Simulation summary

With r2SCAN meta-GGA, we obtain for an H atom (neighbours Ga at 1.61 Å (which has 3 O), In at 1.97 Å (5 O); nearest O at 2.54 and 2.55 Å) at an O vacancy holding one H (charge +1; as H on metal; the missing O was bonded to 1 In and 2 Ga; nearest metals Ga at 1.7 Å, In at 2.1 Å, Ga at 2.3 Å, Ga at 3.2 Å and Ga at 3.4 Å) in amorphous InGaO_x (In/Ga = 1/5) (remark: such values missed their lab check, which had only other elements; a learned potential made the glass) a C_Q(²H) of 0.082 MHz and an EFG asymmetry parameter η of 0.12.
With r2SCAN meta-GGA, we obtain for an H atom (neighbours Zn at 1.58 Å (which has 3 O), Zn at 1.78 Å (4 O); nearest O at 2.64 and 2.94 Å) at an O vacancy holding one H (charge +1; as H on metal; the missing O was bonded to 1 Ga and 2 Zn; nearest metals Zn at 1.6 Å, Zn at 1.9 Å, Ga at 2.8 Å, Ga at 3.2 Å and Ga at 3.4 Å) in amorphous Ga-Zn oxide (Ga:Zn = 1:1) (remark: such values missed their lab check, which had only other elements; a learned potential made the glass; includes a lasting rearrangement of the glass) a C_Q(²H) of 0.060 MHz and an EFG asymmetry parameter η of 0.53.
Calculations on an H atom (of a hydroxyl; nearest O at 1.011 and 1.63 Å; its O has Ga at 1.95 Å (which has 5 O), In at 2.15 Å (6 O)) at interstitial H (charge -1; as a hydroxyl; nearest metals Ga at 2.3 Å, In at 2.7 Å, Zn at 2.7 Å, In at 2.9 Å and In at 3.0 Å) in a-In–Ga–Zn–O with cation ratio In:Ga:Zn = 2:1:3 with HSE06 on r²SCAN geometries (remark: such values missed their lab check, which had only other elements; a learned potential made the glass; the structure isn't a minimum in HSE06; it may ionize in a larger cell; metals trap two of the electrons, and in HSE06 such forms are almost never as stable as charge +1) yield a C_Q(²H) of 0.168 MHz and an EFG asymmetry parameter η of 0.12.
Calculations on an H atom (of a hydroxyl; nearest O at 0.969 and 2.39 Å; its O has Zn at 2.00 Å (which has 4 O), In at 2.32 Å (6 O), In at 2.46 Å (6 O); H at 2.18 Å) at an O vacancy holding two H (charge +2; as one H on metal and a hydroxyl; the missing O was bonded to 1 In and 2 Zn; nearest metals Zn at 1.7 Å, In at 2.1 Å, Zn at 2.5 Å, In at 3.4 Å and In at 3.5 Å) in amorphous InZnO_x (In/Zn = 2/1) with HSE06 on r²SCAN geometries (remark: such values missed their lab check, which had only other elements; a learned potential made the glass) yield a C_Q(²H) of 0.295 MHz and an EFG asymmetry parameter η of 0.03.
Calculations on an H atom (of a hydroxyl; nearest O at 1.041 and 1.43 Å; its O has Zn at 2.09 Å (which has 4 O), In at 2.13 Å (5 O), Zn at 2.22 Å (5 O)) at interstitial H (charge -1; as a hydroxyl; nearest metals Zn at 2.4 Å, Ga at 2.5 Å, In at 2.6 Å, Zn at 2.7 Å and Zn at 2.7 Å) in a-In–Ga–Zn–O with cation ratio In:Ga:Zn = 1:4:1 with r2SCAN meta-GGA (remark: such values missed their lab check, which had only other elements; a learned potential made the glass; it may ionize in a larger cell; metals trap two of the electrons, and in HSE06 such forms are almost never as stable as charge +1) yield a C_Q(²H) of 0.117 MHz and an EFG asymmetry parameter η of 0.08.
Calculations on an H atom (neighbours Zn at 1.61 Å (which has 3 O), Ga at 1.72 Å (4 O); nearest O at 2.29 and 2.53 Å) at an O vacancy holding one H (charge -1; as H on metal; the missing O was bonded to 1 In, 1 Ga and 2 Zn; nearest metals In at 1.6 Å, Ga at 1.6 Å, Zn at 2.5 Å, Ga at 2.9 Å and Zn at 2.9 Å) in a-In–Ga–Zn–O with cation ratio In:Ga:Zn = 1:1:2 with LAK on r²SCAN geometries (remark: such values missed their lab check, which had only other elements; a learned potential made the glass; metals trap two of the electrons, and in HSE06 such forms are almost never as stable as charge +1) yield a C_Q(²H) of 0.068 MHz and an EFG asymmetry parameter η of 0.63.
Calculations on an H atom (neighbours Ga at 1.57 Å (which has 3 O), In at 2.18 Å (3 O); nearest O at 2.73 and 2.74 Å) at an O vacancy holding one H (charge -1; as H on metal; the missing O was bonded to 1 In and 2 Ga; nearest metals Ga at 1.8 Å, In at 2.1 Å, Ga at 2.4 Å, In at 3.0 Å and Ga at 3.6 Å) in amorphous InGaO_x (In/Ga = 1/2) with r2SCAN meta-GGA (remark: such values missed their lab check, which had only other elements; a learned potential made the glass; it may ionize in a larger cell; metals trap two of the electrons, and in HSE06 such forms are almost never as stable as charge +1) yield a C_Q(²H) of 0.074 MHz and an EFG asymmetry parameter η of 0.17.
Calculations on an H atom (of a hydroxyl; nearest O at 0.984 and 1.72 Å; its O has Ga at 1.91 Å (which has 5 O), Zn at 1.93 Å (4 O)) at interstitial H (charge +1; as a hydroxyl; nearest metals Ga at 2.4 Å, Ga at 2.5 Å, Zn at 2.5 Å, Ga at 2.6 Å and Ga at 3.4 Å) in amorphous GaZnO_x (Ga/Zn = 2/1) with r2SCAN meta-GGA (remark: such values missed their lab check, which had only other elements; a learned potential made the glass; includes a lasting rearrangement of the glass) yield a C_Q(²H) of 0.229 MHz and an EFG asymmetry parameter η of 0.04.
Calculations on an H atom (of a hydroxyl; nearest O at 1.032 and 1.50 Å; its O has Ga at 1.87 Å (which has 4 O), In at 2.26 Å (5 O), In at 2.45 Å (5 O)) at interstitial H (charge -1; as a hydroxyl; nearest metals Ga at 2.3 Å, Ga at 2.4 Å, In at 2.7 Å, In at 2.8 Å and In at 3.0 Å) in a-In–Ga–Zn–O with cation ratio In:Ga:Zn = 2:3:1 with r2SCAN meta-GGA (remark: such values missed their lab check, which had only other elements; a learned potential made the glass; metals trap two of the electrons, and in HSE06 such forms are almost never as stable as charge +1; includes a lasting rearrangement of the glass) yield a C_Q(²H) of 0.129 MHz and an EFG asymmetry parameter η of 0.07.
Calculations on an H atom (neighbours Zn at 1.71 Å (which has 3 O), In at 1.87 Å (4 O); nearest O at 2.49 and 2.50 Å) at interstitial H (charge -1; as H on metal; nearest metals Zn at 1.7 Å, In at 1.9 Å, Zn at 2.7 Å, Zn at 2.8 Å and Zn at 3.0 Å) in amorphous InZnO_x (In/Zn = 1/5) with HSE06 on r²SCAN geometries (remark: such values missed their lab check, which had only other elements; a learned potential made the glass; usually not the lowest form at this charge; includes a lasting rearrangement of the glass) yield a C_Q(²H) of 0.064 MHz and an EFG asymmetry parameter η of 0.27.
Calculations on an H atom (neighbours Zn at 1.66 Å (which has 3 O), Zn at 1.68 Å (3 O); nearest O at 2.76 and 2.76 Å) at two interstitial H from a split H2 (charge 0; as one H on metal and a hydroxyl; the metals nearest to either H are Zn at 1.7 Å, Zn at 1.7 Å, Zn at 2.3 Å, Ga at 2.4 Å and Ga at 2.6 Å) in a-InGaZnO4 (low density, 5.53 g/cc) with HSE06 on r²SCAN geometries (remark: such values missed their lab check, which had only other elements; a learned potential made the glass) yield a C_Q(²H) of 0.055 MHz and an EFG asymmetry parameter η of 0.65.
With LAK on r²SCAN geometries, we obtain for an H atom (neighbours In at 1.84 Å (which has 4 O), In at 1.94 Å (5 O); nearest O at 2.70 and 2.71 Å; H at 2.29 Å) at an O vacancy holding two H (charge 0; as two H on metals; the missing O was bonded to 2 In and 2 Zn; nearest metals In at 2.1 Å, Zn at 2.3 Å, In at 2.4 Å, Zn at 2.6 Å and Zn at 3.7 Å) in a-In–Ga–Zn–O with cation ratio In:Ga:Zn = 5:1:3 (remark: such values missed their lab check, which had only other elements; a learned potential made the glass) a C_Q(²H) of 0.065 MHz and an EFG asymmetry parameter η of 0.15.